Simulation summary

ordered PbS0.875Se0.125 (P2/m) / HSE06 hybrid DFT / calculated band gap: 0.89 eV
lead zirconate titanate 50/50 (Pb2ZrTiO6) (I4/m), -1.5% biaxial strain in the (001) plane / DFT (PBEsol) / calculated band gap: 2.03 eV
Sc2InN3 (Immm), at 2 GPa / DFT-LDA / calculated band gap: 1.05 eV
B1 strontium monoxide / DFT (PBEsol) / calculated band gap: 3.25 eV; vs expt.: band gap 5.8 eV
titanium orthosilicate (TiSiO4) (F-43m) / GW (G0W0 from PBE) / calculated band gap: 7.12 eV
TaNbO5 (P2/m), +2.4% biaxial strain in the (001) plane, other dimensions held / DFT (PBEsol) / calculated band gap: 2.45 eV
InGa3N2Sb2 (Cm) / DFT (PBEsol) / calculated band gap: 0.00 eV
altaite (lead monotelluride), +2% uniaxial strain along [001] / HSE06@PBE / calculated band gap: 1.16 eV; vs expt.: unstrained PbTe (rock salt, Fm-3m): band gap 0.31 eV (300 K)